Simulation summary

crystal & case & theory & remark & rate coefficient for ionization by electron impact (Maxwell–Boltzmann distribution, k_BT_e = 2 eV) [m³/s] & rate coefficient for ionization by electron impact (Maxwell–Boltzmann distribution, k_BT_e = 3 eV) [m³/s] & rate coefficient for ionization by electron impact (Maxwell–Boltzmann distribution, k_BT_e = 5 eV) [m³/s] & rate coefficient for ionization by electron impact (Maxwell–Boltzmann distribution, k_BT_e = 10 eV) [m³/s] \\
\hline
gaseous HfClBr & name: bromochlorohafnium & binary-encounter-Bethe (BEB) theory on Hartree-Fock orbitals with an ωB97M-V threshold & not checked against measurements; Hartree-Fock's electronic state may differ from DFT's; spin-contaminated & 6.4e-16 & 4.2e-15 & 2.3e-14 & 1e-13 \\
gaseous SiMe3(dmp) & name: (3-dimethylaminopropyl)trimethylsilane & binary-encounter-Bethe (BEB) theory on Hartree-Fock orbitals with an ωB97M-V threshold & not checked against measurements & 6.1e-16 & 4.8e-15 & 3.3e-14 & 1.8e-13 \\
gaseous RuO2H & name: hydridodioxoruthenium & binary-encounter-Bethe (BEB) theory on Hartree-Fock orbitals with an ωB97M-V threshold & not checked against measurements; Hartree-Fock's electronic state may differ from DFT's & 7.5e-17 & 7.9e-16 & 6.4e-15 & 3.9e-14 \\
gaseous GaHF & name: fluorohydridogallium & binary-encounter-Bethe (BEB) theory on Hartree-Fock orbitals with an ωB97M-V threshold & not checked against measurements & 1.4e-16 & 9.6e-16 & 5.6e-15 & 2.8e-14 \\
gaseous GaBr3(NHMe2) & name: tribromo(dimethylamine)gallium & binary-encounter-Bethe (BEB) theory on Hartree-Fock orbitals with an ωB97M-V threshold & not checked against measurements & 5.7e-16 & 4.9e-15 & 3.2e-14 & 1.6e-13 \\
gaseous GeMe3(OSiMe3) & name: trimethyl(trimethylsiloxy)germane & binary-encounter-Bethe (BEB) theory on Hartree-Fock orbitals with an ωB97M-V threshold & not checked against measurements & 3.9e-16 & 3.7e-15 & 2.8e-14 & 1.6e-13 \\
gaseous AsS2 & name: arsenic disulfide & binary-encounter-Bethe (BEB) theory on Hartree-Fock orbitals with an ωB97M-V threshold & not checked against measurements; its ionization threshold is unsure & 4.4e-16 & 3.3e-15 & 2e-14 & 9e-14 \\
gaseous InCl(NEt2) & name: chloro(diethylamido)indium & binary-encounter-Bethe (BEB) theory on Hartree-Fock orbitals with an ωB97M-V threshold & not checked against measurements & 7e-16 & 4.8e-15 & 2.8e-14 & 1.4e-13 \\
gaseous GeFBr3 & name: tribromofluorogermane & binary-encounter-Bethe (BEB) theory on Hartree-Fock orbitals with an ωB97M-V threshold & not checked against measurements & 2.4e-16 & 2.5e-15 & 1.8e-14 & 9.9e-14 \\
gaseous Ti(NH2)3 & name: triamidotitanium & binary-encounter-Bethe (BEB) theory on Hartree-Fock orbitals with an ωB97M-V threshold & not checked against measurements; Hartree-Fock's electronic state may differ from DFT's; may be too high, from the shift of the highest orbital & 1.7e-15 & 7.5e-15 & 3.1e-14 & 1.2e-13 \\
gaseous AlMeEt & name: ethyl(methyl)aluminium & binary-encounter-Bethe (BEB) theory on Hartree-Fock orbitals with an ωB97M-V threshold & not checked against measurements & 1e-15 & 5e-15 & 2.3e-14 & 1e-13 \\
gaseous PtBr4 & name: platinum tetrabromide & binary-encounter-Bethe (BEB) theory on Hartree-Fock orbitals with an ωB97M-V threshold & not checked against measurements; Hartree-Fock's electronic state may differ from DFT's; a ground state's spin is unsure & 5.8e-16 & 4.8e-15 & 3e-14 & 1.5e-13 \\